Calculated properties

crystal & symmetry & functional & result \\
\hline
Cs2CdPdCl6 & I4/mmm & DD-r²SCANH with spin-orbit coupling & lowest direct band-to-band transition energy minus band gap in DD-r2SCANH 0.41 eV \\
Sr2FeNbO6 (strontium iron niobate) & Cmmm, orthorhombic & r²SCAN+U & theoretical direct band gap 2.39 eV \\
As2 Be2 Co4 K1 & P4/mmm, tetragonal & r2SCAN meta-GGA & compression modulus 64 GPa \\
Pd5Cl14 & C2/m & HSE06 hybrid DFT & theoretical direct band gap 1.08 eV \\
As1 Fe1 Li1 O5 & P-1, triclinic & r²SCAN+U & D_calc 4.25 g/cm^3; energy relative to competing phases 92 meV per atom \\
Cs3 Na1 Pb4 & Pmmn, orthorhombic & r2SCAN meta-GGA & total magnetic moment per atom 0.00 μB per atom \\
RbTl5S3 & Cm & r²SCAN+rVV10 & D_calc 7.31 g/cm^3; cohesive energy per atom 2.99 eV per atom \\
Al2 Co1 Ni3 & P-3m1, trigonal & r2SCAN meta-GGA & formation energy per atom -0.43 eV per atom \\
Ca2 Cr1 O3 & Immm, orthorhombic & r²SCAN+U & theoretical direct band gap 1.76 eV \\
TlAuSe & P63/mmc & r²SCAN+rVV10 & D_calc 10.36 g/cm^3; cohesive energy per atom 3.16 eV per atom; density of states at the Fermi level 0.048 per eV per atom \\
Li2 P4 Th3 & R-3m, rhombohedral & r²SCAN+rVV10 & total magnetic moment per atom 0.00 μB per atom \\
rock-salt yttrium phosphide & - & GGA-PBE & shear elastic modulus 59 GPa; E-modulus 145 GPa \\